Computed values

slab model of the orthorhombic Pca21 ZrO<sub>2</sub> (001) surface (free-standing, 6 cation layers), c as the polar axis, biaxial strain of +1.5%, OH⁻/H⁺ adsorbed on the positive/negative polar surfaces, 1 each per 27 Å²; LDA on r²SCAN+rVV10 geometries (remark: not checked against measurements); surface energy (mean of both faces, relative to the equally strained crystal and free H2O at 0 K): 1.23 J/m2; energy relative to the bulk monoclinic (P21/c) phase without strain and free H2O at 0 K: 440.1 meV per cation; energy of the equally strained crystal that it was cut from relative to the bulk monoclinic (P21/c) phase without strain: 87.1 meV per cation
unsupported (-101) nanosheet comprising 8 cationic layers of m-HfO<sub>2</sub> (P21/c), with 5 adsorbed H<sub>2</sub>O per face in a 35 Å² surface unit cell; one-shot HSE06 on r²SCAN+rVV10 orbitals and geometries (remark: the same calculation in r2SCAN+rVV10 missed its lab check); surface energy (mean of both faces, relative to the crystal and free H2O at 0 K): -0.60 J/m2; energy change from the bare film (per H2O taken up, negative if favorable): -0.897 eV
a free-standing (100) film of 6 cation layers cut from antipolar orthorhombic (Pbca) Hf0.5Zr0.5O2, indexed on a 10.0 × 5.2 × 5.1 Å cell, Hf and Zr in alternate planes, with 2 × (O replaced by NH) on each face per 27 Å² cell; PBEsol on r²SCAN+rVV10 geometries (remark: not checked against measurements); surface energy (mean of both faces, relative to the crystal and free NH3 and H2O at 0 K): 2.78 J/m2; energy relative to the bulk monoclinic (P21/c) phase and free NH3 and H2O at 0 K: 806.9 meV per cation; energy of the crystal that it was cut from relative to the bulk monoclinic (P21/c) phase: 40.9 meV per cation; energy change from the bare film (per O replaced by NH, taking up NH3 and giving off H2O, negative if favorable): 0.784 eV